Formula, Symmetry, Functional, Result
AlAgB4, P6/mmm, DFT-HSE06, density of states within about 0.2 eV of the Fermi level 0.112 states/eV per atom
TaVPt6, Cmmm, vdW-DF, density of states within about 0.2 eV of the Fermi level 0.615 states/eV per atom; spin polarisation near the Fermi level 25.76 %; largest spin moment on one atom 1.135 μB